Calculated properties

- K2N2Cl (010) surface (C2/m), 8.4 Å film: r2SCAN mean nearest-neighbour distance 2.175 Å, distance between the top and bottom atomic planes of the slab 6.486 Å, shortest interatomic distance 1.146 Å